Crystal; Symmetry; Case; Method; Remark; Result
CaMg2; P63/mmc; neutral Mg-on-Ca antisite, 36-atom cell, Mg-rich; WC; doubtful: it includes the strain energy of another functional's geometry; formation enthalpy 0.3 eV
In4AlP3As2; R3m; -; LDA; -; bulk modulus K 69 GPa
Tl6NbAsSe8; P-43m; -; optB86b-vdW; -; computed bandgap energy 0.4 eV
ScMnNi2P2; Pmc2_1; (010)-oriented surface, 6.9 Å thick layer; PBE; -; "N(E) within ~0.2 eV of EF 0.625 states/eV per atom; electron spin polarization in an energy window around EF -15.85 %; largest local magnetic moment (spin contribution) 2.879 Bohr magnetons"
FeCoPt6Ni4; I4/mmm; -; r2SCAN; doubtful: it includes the strain energy of another functional's geometry; excess enthalpy over a mechanical mixture of P4/mmm CoPt3Ni2 and P4/mmm FePt3Ni2 -17.32 meV/atom
In4As2NSb; Pm; -; PBEsol+D3(BJ); doubtful: it includes the strain energy of another functional's geometry; E_form 0.1 eV per atom
YB6; Pm-3m; Er replacing Y (ErY), dopant: Er, 25%; LDA; -; "net spin magnetization integrated over the cell 2.115 Bohr magnetons; largest local magnetic moment (spin contribution) 2.253 Bohr magnetons"
zircon-type LuPO4; I4_1/amd; (110)-oriented surface, 7.2 Å thick layer; PBE+D3; doubtful: it includes the strain energy of another functional's geometry; E_surf 1.3 J m-2